Computed values

Within r²SCAN ΔSCF on r²SCAN+rVV10 geometries, a surface Ru atom (bonded to 9 Ru, and to 2 C and Co of the adsorbate; 1.0 Å below the adsorbate-free surface's top heavy atom) beside reacted dicobalt hexacarbonyl tert-butylacetylene (split into C12H9Co2O6 (on O and Ru) and H (on Ru)) on O-precovered Ru(0001) (0.25 ML, hcp sites, 2×2) (coverage 0.57 per nm²) (remark: its lab check passed, but had no case like this; other products may be lower) is found to have a Ru 3d5/2 binding energy (referenced to the Fermi level, calibrated to one measured line) of 279.98 eV, a Ru 3d5/2 chemical shift referenced to the substrate's own Ru 3d5/2 line of -0.01 eV, a Ru 3d5/2 core-level shift excluding final-state screening, relative to the same line of the substrate of 0.00 eV and a final-state (screening) contribution to the Ru 3d5/2 binding energy shift from the substrate line of -0.01 eV.